C2H6N4S [C2/c, no. 15] / r2SCAN+rVV10 / electron density-of-states effective mass 3.1 m0 / CB effective density of states at 300 K 1.4e+20 cm^-3 / energy separation between the two lowest conduction bands 0.03 eV / effective mass of holes 11 m0 / hole DOS mass mdh 15 m0 / effective DOS Nv (T = 300 K) 1.4e+21 cm^-3